{"formula": "β-Ga2O3/β-In0.25Ga1.75O3 heterojunction (substrate: β-In0.25Ga1.75O3(001))", "xc": "a dielectric-dependent hybrid+SOC", "remark": "this method failed a lab check: barrier for holes", "VBO (β-Ga2O3 relative to β-In0.25Ga1.75O3) [eV]": 0.0456}
{"formula": "PdCoO2(0001) (R-3m) deposited on InGaAs2(100) (P-4m2) [zincblende (110)], lattice match 4", "xc": "r2SCAN+rVV10 with HSE06 band edges", "remark": "this method failed a lab check: a barrier's change between two metals on one substrate", "φ_Bn [eV]": 0.0230, "φ_Bp [eV]": 0.536}
{"formula": "La2Ti2SiO9(31-2) slab", "sg": "C2/m, no. 12", "xc": "r2SCAN meta-GGA", "surface energy σ [J/m^2]": 1.09}
{"formula": "Mo5Si3(100) (I4/mcm) deposited on C(100) (Fd-3m), lattice match 2", "xc": "r2SCAN+rVV10 with HSE06 band edges", "remark": "this method failed a lab check: a barrier's change between two metals on one substrate", "φ_Bn [eV]": 4.38, "φ_Bp [eV]": 0.924}